DFT results

Q: What does DFT (PBEsol) give for C at the coincidence interface of Mo(110) with β-Si3N4(0001) (one solute atom per 1.05 nm², matched at 15:2 surface cells, rotated by 19.5°, Si3N4 strained by 3.6% and 1.5%) (remark: the same calculation in r2SCAN missed its lab check; an idealized interface, with no sites tried inside the Si3N4; a lower structure may exist; the fracture surfaces are metastable)?
A: The Rice-Wang ΔW_sep per solute, solute retained on the cleaved Mo surface (< 0 embrittling) is 0.37 eV.